Relaxed structures from a DFT study of W substituting for Ru at the coincidence interface of RuAl(110) with Si-terminated 3C-SiC(111)

They can include metastable forms and reference structures, such as a clean host or a free molecule. Learned potentials proposed many of the starting structures, and made any amorphous part.

A periodic cell (Al78C80Ru77Si80W), relaxed in r2SCAN with the first 66 atoms held:
316
Lattice="-8.9482 8.4365 0 -5.9655 -12.6547 0 -0.5415 -0.1772 22.9711" pbc="T T T"
Si -8.289 -10.577 20.204
Si -5.266 -9.76 20.234
Si -10.53 -8.459 20.198
Si -4.512 -6.818 20.2
Si -12.781 -6.377 20.186
Si -9.772 -5.571 20.23
Si -6.78 -4.674 20.187
Si -14.988 -4.277 20.176
Si -3.815 -3.89 20.176
Si -11.979 -3.455 20.225
Si -9.026 -2.583 20.207
Si -6.049 -1.75 20.206
Si -3.044 -0.958 20.249
Si -11.249 -0.465 20.199
Si -8.294 0.38 20.213
Si -5.274 1.254 20.211
Si -10.504 2.497 20.154
Si -7.533 3.328 20.23
Si -9.776 5.386 20.202
Si -7.515 -7.658 20.253
C -7.003 -9.369 20.807
C -9.242 -7.257 20.842
C -3.278 -5.556 20.793
C -11.516 -5.171 20.834
C -8.513 -4.281 20.769
C -5.529 -3.414 20.829
C -2.553 -2.675 20.818
C -10.742 -2.168 20.755
C -12.961 -0.067 20.777
C -10.011 0.809 20.804
C -7.011 1.589 20.839
C -9.258 3.713 20.79
C -6.299 4.602 20.774
C -8.579 6.693 20.828
C -6.235 -6.356 20.936
C -13.73 -3.068 20.883
C -7.768 -1.312 20.882
C -4.812 -0.457 20.858
C -1.851 0.372 20.894
C -4.04 2.533 20.858
Ru -6.372 -0.106 22.499
Ru -6.388 -4.475 22.636
Ru -15.377 -4.432 22.608
Ru -3.488 -0.151 22.619
Ru -9.481 -8.559 22.699
Ru -6.478 -8.618 22.744
Ru -3.326 -4.41 22.695
Ru -9.369 -4.341 22.678
Ru -9.439 -0.077 22.74
Al -11.008 1.851 22.734
Al -10.937 -6.439 22.801
Ru -12.351 -4.352 22.76
Al -4.968 -2.362 22.795
Al -2.024 -2.256 22.817
Al -10.909 -2.214 22.808
Al -7.884 -2.237 22.832
Al -7.847 1.945 22.787
Ru -6.439 4.141 22.818
Al -7.944 6.161 22.79
Al -7.885 -10.7 22.891
Al -7.975 -6.51 22.857
Al -4.991 -6.472 22.894
Al -13.923 -2.303 22.874
Ru -12.575 -0.149 22.872
Al -4.851 2.02 22.853
Ru -9.382 3.953 22.886
Al -7.368 -4.18 1.834
Al -4.393 -4.197 1.842
Ru -5.881 -2.084 1.839
Al -4.43 0.02 1.847
Al -1.368 0 1.849
Ru -8.904 2.184 1.814
Ru -8.878 6.316 1.831
Ru -5.9 -10.541 1.909
Al -10.321 -8.413 1.91
Al -7.414 -8.404 1.867
Ru -11.856 -6.306 1.898
Ru -8.898 -6.268 1.888
Ru -5.916 -6.295 1.933
Al -13.356 -4.205 1.896
Al -10.401 -4.17 1.913
Ru -11.876 -2.062 1.89
Ru -8.872 -2.084 1.857
Ru -2.93 -2.06 1.862
Al -10.357 0.021 1.87
Al -7.365 0.029 1.856
Ru -11.871 2.111 1.905
Ru -5.877 2.126 1.858
Ru -2.891 2.098 1.906
Al -4.477 -8.414 1.982
Al -7.342 4.243 1.994
Al -10.456 4.258 1.959
Ru -8.926 0.045 3.91
Ru -2.849 0.015 3.916
Al -7.355 -10.523 4.035
Ru -8.868 -8.422 3.992
Ru -5.917 -8.413 4.02
Al -10.37 -6.307 4.011
Al -7.399 -6.294 4.015
Al -4.41 -6.297 4.043
Ru -14.839 -4.211 3.989
Ru -11.882 -4.2 3.993
Ru -8.869 -4.181 3.971
Ru -5.895 -4.16 3.99
Ru -2.953 -4.185 4.006
Al -13.361 -2.081 4.038
Al -10.39 -2.085 3.995
Al -7.388 -2.067 3.988
Al -4.397 -2.07 4.008
Al -1.413 -2.107 4.004
Ru -11.866 0.037 4.014
Ru -5.897 0.02 3.975
Al -7.406 2.13 3.986
Al -4.404 2.117 4.013
Al -10.383 2.156 4.014
Ru -8.89 4.235 3.997
Ru -5.877 4.209 4.021
Al -7.403 6.33 3.995
Al -7.574 0.029 5.913
Al -4.213 0.019 5.899
Al -10.366 -8.421 6.086
Al -7.367 -8.414 6.109
Al -4.414 -8.398 6.12
Ru -11.886 -6.306 6.098
Ru -8.867 -6.301 6.106
Ru -5.907 -6.29 6.147
Al -13.372 -4.189 6.107
Al -10.384 -4.196 6.051
Al -7.39 -4.177 6.071
Al -4.411 -4.185 6.124
Ru -11.867 -2.066 6.146
Ru -8.906 -2.088 6.091
Al -10.384 0.043 6.103
Al -1.403 0.01 6.106
Ru -2.892 2.126 6.112
Ru -8.894 2.163 6.136
Al -10.381 4.246 6.106
Al -7.396 4.226 6.077
Ru -8.877 6.34 6.145
Ru -5.889 -10.524 6.172
Ru -2.898 -2.103 6.159
Ru -11.865 2.155 6.155
Ru -5.885 -1.909 6.287
Ru -5.905 1.942 6.266
W -5.863 -0.016 7.956
Ru -8.92 -4.238 8.146
Ru -8.854 -8.386 8.172
Al -10.379 -6.323 8.151
Ru -14.873 -4.222 8.249
Ru -11.85 -4.189 8.173
Ru -5.929 -4.217 8.212
Al -7.531 -2.197 8.179
Al -10.394 -2.045 8.239
Ru -8.79 0.047 8.193
Ru -3.022 -0.01 8.228
Al -4.323 2.245 8.165
Ru -5.931 4.246 8.161
Ru -8.882 4.298 8.244
Al -7.394 -10.532 8.255
Ru -5.892 -8.377 8.261
Al -7.397 -6.308 8.287
Al -4.426 -6.296 8.292
Ru -2.881 -4.233 8.284
Al -4.261 -2.225 8.312
Al -13.325 -2.064 8.286
Al -1.424 -2.078 8.334
Ru -11.863 0.094 8.251
Al -10.34 2.132 8.315
Al -7.477 2.229 8.286
Al -7.394 6.384 8.284
Al -10.409 -8.435 10.117
Al -7.425 -8.491 10.208
Al -7.522 -4.186 10.197
Al -4.513 -4.217 10.178
Al -13.25 -4.118 10.19
Al -10.327 -4.088 10.208
Ru -5.962 -2.036 10.193
Al -7.331 0.042 10.242
Al -10.382 0.08 10.225
Al -1.497 0.057 10.248
Al -10.257 4.214 10.241
Al -7.358 4.281 10.216
Al -4.423 -8.437 10.288
Ru -8.862 -2.048 10.31
Ru -5.768 2.028 10.262
Ru -5.883 -10.544 10.373
Ru -11.81 -6.309 10.352
Ru -9.054 -6.296 10.377
Al -4.392 -0.101 10.354
Ru -2.981 2.119 10.36
Ru -11.811 -2.048 10.46
Ru -8.775 2.093 10.547
Ru -11.959 2.208 10.65
Ru -6.077 -6.272 10.827
Ru -2.904 -2.293 10.842
Ru -8.833 6.543 10.778
Si -10.406 2.408 12.54
Si -8.291 -10.54 12.613
Si -5.364 -9.77 12.59
Si -4.507 -6.829 12.611
Si -12.738 -6.383 12.557
Si -9.75 -5.508 12.584
Si -15.009 -4.191 12.623
Si -12.001 -3.296 12.621
Si -9.042 -2.544 12.633
Si -6.071 -1.661 12.554
Si -11.319 -0.586 12.636
Si -5.361 1.334 12.607
Si -7.627 3.252 12.62
Si -10.559 -8.478 12.674
Si -7.591 -7.58 12.661
Si -6.789 -4.635 12.684
Si -3.852 -3.784 12.656
Si -3.115 -0.773 12.711
Si -8.34 0.479 12.67
Si -9.812 5.436 12.672
C -3.28 -5.509 13.14
C -6.283 -6.354 13.209
C -11.513 -5.062 13.2
C -2.591 -2.519 13.218
C -6.349 4.573 13.248
C -8.526 6.721 13.173
C -7.069 -9.275 13.295
C -9.312 -7.202 13.302
C -8.524 -4.243 13.293
C -5.558 -3.368 13.281
C -13.753 -2.989 13.312
C -7.79 -1.253 13.266
C -4.846 -0.385 13.277
C -13.041 -0.076 13.277
C -1.819 0.421 13.3
C -10.082 0.742 13.313
C -4.068 2.515 13.331
C -9.326 3.764 13.307
C -10.733 -2.172 13.41
C -7.063 1.654 13.381
Si -3.3 -5.54 15.11
Si -11.52 -5.092 15.125
Si -8.541 6.706 15.135
Si -7.06 -9.297 15.178
Si -9.293 -7.207 15.188
Si -6.287 -6.371 15.159
Si -8.535 -4.248 15.174
Si -5.562 -3.391 15.163
Si -13.762 -2.987 15.179
Si -2.598 -2.549 15.167
Si -10.762 -2.156 15.233
Si -7.794 -1.279 15.165
Si -4.83 -0.416 15.168
Si -13.024 -0.059 15.163
Si -1.827 0.407 15.183
Si -10.046 0.777 15.181
Si -7.052 1.658 15.218
Si -4.064 2.508 15.202
Si -9.305 3.754 15.174
Si -6.319 4.59 15.15
C -5.038 -5.104 15.735
C -6.548 -10.994 15.803
C -8.78 -8.888 15.83
C -5.798 -8.053 15.798
C -11.037 -6.786 15.771
C -8.021 -5.95 15.783
C -13.266 -4.694 15.764
C -10.269 -3.861 15.822
C -7.285 -2.983 15.794
C -4.316 -2.124 15.78
C -12.512 -1.738 15.816
C -1.329 -1.309 15.765
C -9.516 -0.89 15.831
C -6.547 -0.033 15.83
C -3.559 0.808 15.818
C -11.781 1.218 15.771
C -8.804 2.063 15.802
C -5.802 2.922 15.82
C -11.045 4.185 15.754
C -8.052 5.018 15.773
Si -6.545 -10.997 17.688
Si -8.778 -8.887 17.712
Si -5.791 -8.064 17.7
Si -11.031 -6.793 17.673
Si -8.024 -5.958 17.69
Si -5.043 -5.115 17.652
Si -13.26 -4.691 17.667
Si -10.27 -3.855 17.706
Si -7.286 -2.99 17.682
Si -4.311 -2.147 17.683
Si -12.504 -1.737 17.698
Si -1.329 -1.321 17.682
Si -9.519 -0.886 17.697
Si -6.544 -0.032 17.708
Si -3.56 0.806 17.704
Si -11.769 1.211 17.667
Si -8.784 2.058 17.684
Si -5.796 2.924 17.695
Si -11.034 4.171 17.662
Si -8.043 5.006 17.677
C -8.276 -10.593 18.323
C -5.285 -9.767 18.323
C -10.516 -8.471 18.303
C -7.51 -7.632 18.341
C -4.549 -6.795 18.301
C -12.775 -6.378 18.293
C -9.767 -5.551 18.32
C -6.77 -4.694 18.288
C -15.004 -4.265 18.291
C -3.815 -3.845 18.276
C -12.016 -3.442 18.314
C -9.007 -2.582 18.315
C -6.037 -1.73 18.32
C -3.063 -0.897 18.334
C -11.253 -0.471 18.292
C -8.275 0.371 18.323
C -5.285 1.233 18.326
C -10.524 2.476 18.272
C -7.533 3.311 18.312
C -9.779 5.423 18.289

A periodic cell (Al78C80Ru77Si80W), relaxed in r2SCAN with the first 66 atoms held:
316
Lattice="-8.9482 8.4365 0 -5.9655 -12.6547 0 -0.5415 -0.1772 22.9711" pbc="T T T"
Si -8.289 -10.577 20.204
Si -5.266 -9.76 20.234
Si -10.53 -8.459 20.198
Si -4.512 -6.818 20.2
Si -12.781 -6.377 20.186
Si -9.772 -5.571 20.23
Si -6.78 -4.674 20.187
Si -14.988 -4.277 20.176
Si -3.815 -3.89 20.176
Si -11.979 -3.455 20.225
Si -9.026 -2.583 20.207
Si -6.049 -1.75 20.206
Si -3.044 -0.958 20.249
Si -11.249 -0.465 20.199
Si -8.294 0.38 20.213
Si -5.274 1.254 20.211
Si -10.504 2.497 20.154
Si -7.533 3.328 20.23
Si -9.776 5.386 20.202
Si -7.515 -7.658 20.253
C -7.003 -9.369 20.807
C -9.242 -7.257 20.842
C -3.278 -5.556 20.793
C -11.516 -5.171 20.834
C -8.513 -4.281 20.769
C -5.529 -3.414 20.829
C -2.553 -2.675 20.818
C -10.742 -2.168 20.755
C -12.961 -0.067 20.777
C -10.011 0.809 20.804
C -7.011 1.589 20.839
C -9.258 3.713 20.79
C -6.299 4.602 20.774
C -8.579 6.693 20.828
C -6.235 -6.356 20.936
C -13.73 -3.068 20.883
C -7.768 -1.312 20.882
C -4.812 -0.457 20.858
C -1.851 0.372 20.894
C -4.04 2.533 20.858
Ru -6.372 -0.106 22.499
Ru -6.388 -4.475 22.636
Ru -15.377 -4.432 22.608
Ru -3.488 -0.151 22.619
Ru -9.481 -8.559 22.699
Ru -6.478 -8.618 22.744
Ru -3.326 -4.41 22.695
Ru -9.369 -4.341 22.678
Ru -9.439 -0.077 22.74
Al -11.008 1.851 22.734
Al -10.937 -6.439 22.801
Ru -12.351 -4.352 22.76
Al -4.968 -2.362 22.795
Al -2.024 -2.256 22.817
Al -10.909 -2.214 22.808
Al -7.884 -2.237 22.832
Al -7.847 1.945 22.787
Ru -6.439 4.141 22.818
Al -7.944 6.161 22.79
Al -7.885 -10.7 22.891
Al -7.975 -6.51 22.857
Al -4.991 -6.472 22.894
Al -13.923 -2.303 22.874
Ru -12.575 -0.149 22.872
Al -4.851 2.02 22.853
Ru -9.382 3.953 22.886
Al -7.384 -4.181 1.827
Al -4.362 -4.203 1.8
Ru -5.876 -2.085 1.835
Ru -8.899 2.181 1.822
Ru -8.889 6.316 1.835
Ru -5.91 -10.542 1.908
Al -10.319 -8.408 1.912
Al -7.419 -8.403 1.867
Ru -11.863 -6.304 1.893
Ru -8.898 -6.273 1.891
Ru -5.915 -6.298 1.933
Al -13.393 -4.205 1.857
Al -10.388 -4.17 1.903
Ru -11.876 -2.059 1.885
Ru -8.868 -2.08 1.86
Ru -2.931 -2.061 1.862
Al -10.325 0.018 1.912
Al -7.376 0.027 1.864
Al -4.421 0.022 1.855
Al -1.402 0.003 1.886
Ru -11.862 2.102 1.901
Ru -5.878 2.128 1.852
Ru -2.895 2.103 1.906
Al -4.477 -8.418 1.99
Al -7.35 4.245 1.992
Al -10.452 4.253 1.953
Ru -11.942 -4.189 3.915
Ru -5.829 -4.186 3.888
Al -7.371 -10.531 4.037
Ru -8.87 -8.402 4.014
Ru -5.937 -8.413 4.019
Al -10.376 -6.296 4.011
Al -7.406 -6.288 4.019
Al -4.394 -6.328 4.044
Ru -14.85 -4.209 3.991
Ru -8.878 -4.176 3.982
Ru -2.945 -4.196 4.004
Al -13.376 -2.061 4.037
Al -10.376 -2.08 3.997
Al -7.379 -2.083 3.984
Al -4.387 -2.061 4.007
Al -1.43 -2.092 4.002
Ru -11.85 0.027 4.016
Ru -8.871 0.018 4.003
Ru -5.904 0.023 3.964
Ru -2.905 0.02 3.984
Al -10.37 2.13 4.016
Al -7.408 2.136 3.981
Al -4.408 2.127 4.007
Ru -8.906 4.235 3.997
Ru -5.876 4.237 4
Al -7.416 6.326 3.995
Al -10.567 -4.196 5.869
Al -7.198 -4.185 5.881
Al -10.37 -8.409 6.089
Al -7.382 -8.416 6.125
Al -4.415 -8.404 6.106
Ru -11.896 -6.312 6.102
Ru -5.906 -6.319 6.149
Al -13.378 -4.188 6.107
Al -4.403 -4.197 6.117
Ru -11.864 -2.057 6.139
Ru -5.886 -2.075 6.104
Al -10.372 0.033 6.116
Al -7.393 0.024 6.094
Al -4.39 0.021 6.068
Al -1.419 0.016 6.115
Ru -8.892 2.143 6.139
Ru -5.92 2.129 6.088
Ru -2.904 2.119 6.108
Al -10.383 4.242 6.117
Al -7.411 4.235 6.066
Ru -8.892 6.342 6.144
Ru -5.893 -10.525 6.171
Ru -2.9 -2.093 6.157
Ru -11.856 2.152 6.156
Ru -8.869 -6.117 6.271
Ru -8.893 -2.258 6.272
W -8.917 -4.182 7.897
Al -4.417 2.142 8.108
Ru -8.875 -8.414 8.177
Al -10.463 -6.425 8.192
Ru -14.839 -4.227 8.247
Ru -11.735 -4.191 8.17
Ru -6.032 -4.228 8.198
Al -4.396 -2.123 8.243
Al -7.297 -1.97 8.209
Ru -8.881 0.046 8.209
Ru -5.845 0.039 8.169
Ru -2.925 -0.027 8.247
Al -7.388 2.123 8.246
Ru -5.954 4.225 8.169
Ru -8.871 4.269 8.239
Al -7.403 -10.55 8.25
Ru -5.881 -8.416 8.266
Al -7.322 -6.412 8.347
Al -4.441 -6.272 8.288
Ru -2.918 -4.187 8.275
Al -13.318 -2.082 8.28
Al -1.417 -2.091 8.343
Al -10.495 -1.933 8.286
Ru -11.903 0.131 8.255
Al -10.353 2.159 8.318
Al -7.397 6.379 8.285
Al -10.407 -8.408 10.123
Al -4.522 -4.207 10.145
Al -7.437 -8.52 10.213
Al -7.526 -4.178 10.226
Al -13.236 -4.122 10.173
Ru -8.874 -2.074 10.245
Al -7.279 0.027 10.209
Al -10.409 0.102 10.242
Al -10.258 4.211 10.229
Al -7.363 4.267 10.22
Al -4.431 -8.427 10.303
Ru -9.053 -6.239 10.316
Al -10.337 -4.07 10.254
Ru -5.947 -2.128 10.301
Al -4.432 -0.133 10.293
Al -1.485 0.048 10.262
Ru -5.723 2.088 10.33
Ru -5.874 -10.553 10.369
Ru -11.82 -6.294 10.364
Ru -3.012 2.103 10.351
Ru -11.823 -2.039 10.471
Ru -8.769 2.074 10.539
Ru -11.978 2.229 10.653
Ru -6.092 -6.293 10.818
Ru -8.817 6.544 10.782
Ru -2.888 -2.303 10.857
Si -10.404 2.404 12.533
Si -8.296 -10.54 12.608
Si -5.362 -9.777 12.589
Si -4.51 -6.831 12.614
Si -12.741 -6.394 12.568
Si -9.739 -5.522 12.57
Si -15.007 -4.199 12.624
Si -3.855 -3.779 12.646
Si -11.995 -3.301 12.624
Si -9.029 -2.532 12.605
Si -6.068 -1.645 12.598
Si -11.321 -0.587 12.642
Si -5.354 1.326 12.631
Si -7.615 3.243 12.621
Si -10.568 -8.502 12.677
Si -7.585 -7.587 12.663
Si -6.781 -4.626 12.69
Si -3.119 -0.777 12.71
Si -8.335 0.482 12.66
Si -9.812 5.431 12.667
C -3.282 -5.507 13.131
C -6.282 -6.353 13.209
C -11.506 -5.071 13.191
C -2.587 -2.522 13.218
C -8.526 6.714 13.177
C -7.067 -9.281 13.294
C -9.311 -7.215 13.29
C -8.522 -4.24 13.281
C -5.552 -3.368 13.299
C -13.75 -2.995 13.31
C -7.794 -1.248 13.275
C -4.838 -0.384 13.303
C -13.044 -0.078 13.278
C -1.82 0.42 13.294
C -10.081 0.74 13.31
C -9.321 3.757 13.3
C -6.348 4.568 13.259
C -10.724 -2.174 13.403
C -7.061 1.648 13.391
C -4.062 2.507 13.352
Si -3.3 -5.54 15.105
Si -11.516 -5.097 15.122
Si -8.54 6.702 15.136
Si -7.059 -9.301 15.178
Si -9.292 -7.212 15.181
Si -6.288 -6.371 15.16
Si -8.534 -4.247 15.165
Si -5.558 -3.393 15.175
Si -13.76 -2.991 15.178
Si -2.597 -2.55 15.163
Si -10.757 -2.158 15.228
Si -7.796 -1.278 15.169
Si -4.825 -0.417 15.184
Si -13.024 -0.06 15.163
Si -1.827 0.406 15.182
Si -10.045 0.775 15.179
Si -7.052 1.655 15.224
Si -4.06 2.505 15.215
Si -9.304 3.751 15.169
Si -6.319 4.587 15.156
C -5.036 -5.108 15.738
C -6.546 -10.997 15.801
C -8.777 -8.888 15.834
C -5.799 -8.055 15.797
C -11.035 -6.789 15.771
C -8.023 -5.95 15.778
C -13.263 -4.698 15.761
C -10.267 -3.863 15.817
C -7.285 -2.984 15.795
C -4.312 -2.127 15.788
C -12.51 -1.74 15.813
C -1.328 -1.31 15.764
C -9.517 -0.89 15.833
C -6.546 -0.035 15.837
C -3.554 0.806 15.829
C -11.781 1.218 15.768
C -8.805 2.061 15.803
C -5.801 2.918 15.826
C -11.044 4.183 15.75
C -8.052 5.015 15.774
Si -6.544 -10.999 17.688
Si -8.777 -8.887 17.714
Si -5.791 -8.065 17.7
Si -11.029 -6.794 17.673
Si -8.025 -5.958 17.687
Si -5.042 -5.117 17.654
Si -13.258 -4.693 17.666
Si -10.269 -3.856 17.704
Si -7.286 -2.992 17.683
Si -4.31 -2.149 17.687
Si -12.503 -1.738 17.695
Si -1.329 -1.322 17.681
Si -9.52 -0.886 17.698
Si -6.544 -0.034 17.712
Si -3.557 0.804 17.71
Si -11.769 1.21 17.666
Si -8.785 2.057 17.684
Si -5.796 2.922 17.698
Si -11.034 4.169 17.66
Si -8.044 5.004 17.677
C -8.274 -10.593 18.325
C -5.284 -9.768 18.322
C -10.515 -8.472 18.304
C -7.509 -7.632 18.341
C -4.548 -6.797 18.302
C -12.774 -6.38 18.292
C -9.767 -5.552 18.32
C -6.77 -4.696 18.287
C -15.003 -4.266 18.291
C -3.814 -3.847 18.277
C -12.014 -3.444 18.312
C -9.008 -2.583 18.315
C -6.037 -1.731 18.322
C -3.062 -0.899 18.338
C -11.254 -0.471 18.292
C -8.276 0.371 18.325
C -5.284 1.231 18.329
C -10.524 2.475 18.272
C -7.533 3.31 18.313
C -9.779 5.421 18.289
